Calculated properties

r²SCAN+rVV10 run on one Ru atom on free-standing graphene with a four-atom hole (one C and its three neighbours) whose 6 rim atoms each carry one H, where it lands finished: Bader charge of Ru = 0.52 e, Hirshfeld moment of Ru = 0.00 μB, net spin moment = 0 μB, shortest Ru-C distance = 2.06 Å
r²SCAN on r²SCAN+rVV10 geometries run on SiO2(101) (α-cristobalite, single SiOH: 4.9 nm⁻²), Ru atom (in C7H11Ru; bonded to 5 C, and to 2 O of the surface) of the adsorbed product of the step O-H* + Ru(EtCp)(dmpd) → O-Ru(dmpd)* + EtCpH (dmpd = 2,4-dimethylpentadienyl), adsorbate coverage of 0.61 per nm² (remark: the product may have lower forms) finished: Bader charge of Ru (ground state) = 0.85 e, Bader charge of Ru (with the core hole, counting its charge) = 0.66 e, adsorbate's gain of Bader electrons with the core hole (which overstates the charge transfer) = 0.26
r²SCAN on r²SCAN+rVV10 geometries run on pristine Ru(0001), surface Ru atom (bonded to 9 Ru, and to Hf and Br of the adsorbate; level with the adsorbate-free surface's top heavy atom; one of 4 alike) beside intact adsorbed HfBr4, adsorbate coverage of 0.99 per nm² finished: Bader charge of Ru (ground state) = -0.17 e, Bader charge of Ru (with the core hole, counting its charge) = -0.42 e, range of the initial-state Ru 3d5/2 shifts over the like atoms (highest less lowest) = 0.19 eV
r2SCAN meta-GGA run on extra ruthenium atom in phosphosilicate glass with a 1:8 P-to-Si ratio, q = +3, ensemble mean over amorphous models, lowest-energy site in each (remark: the glass is a bond-switching model) finished: Bader charge of Ru = 1.66 e, net spin moment = 3 μB
r2SCAN meta-GGA run on nickel monoaluminide (Pm-3m, no. 221), ruthenium at the nickel position (Ru_Ni) finished: Bader charge of Ru = -3.16 e, magnetic moment of Ru = 0.0 μB, relaxation volume = 3.7 Å³, shortest Ru-Al distance = 2.51 Å, shortest Ru-Ni distance = 2.86 Å
r2SCAN meta-GGA run on interstitial Ru solute atom in organically modified silicate glass (SiCOH) with two methyl groups to every three Si, q = -1, ensemble mean over amorphous models, lowest-energy site in each (remark: the glass is a bond-switching model) finished: Bader charge of Ru = -0.03 e, net spin moment = 1 μB
r²SCAN on r²SCAN+rVV10 geometries run on pristine Cu(111), Ru atom (in O3Ru; bonded to 3 O, and to 2 Cu of the surface) of the adsorbed product of the step RuO4 → RuO3* + O*, adsorbate coverage of 1.14 per nm² (remark: the product may have lower forms) finished: Bader charge of Ru (ground state) = 1.26 e, Bader charge of Ru (with the core hole, counting its charge) = 0.88 e, adsorbate's gain of Bader electrons with the core hole (which overstates the charge transfer) = 1.15
r2SCAN meta-GGA run on WC (P-6m2), Ru on W's site finished: Bader charge of Ru = 0.55 e, magnetic moment of Ru = 0.0 μB, relaxation volume = -1.5 Å³, shortest Ru-C distance = 2.20 Å, shortest Ru-W distance = 2.83 Å